{"formula": "InGaZnO4 in a low-density amorphous state at 5.53 g/cm³", "case": "O atom (bonded to 1 In and 2 Ga at 1.92 to 2.12 Å), defect-free, quenched sample 6", "xc": "LAK on r2SCAN geometries", "remark": "such values missed their lab check; a learned potential made the glass", "quadrupole coupling C_Q of ¹⁷O [MHz]": 6.15}